Simulation summary

With HSE06, we obtain for the Si_Hf-H_i complex in HfO2 (hafnium oxide) (Pca21) (remark: shallow levels aren't counted) a highest stable charge state q_max of 1 e and a lowest stable charge state of -1 e.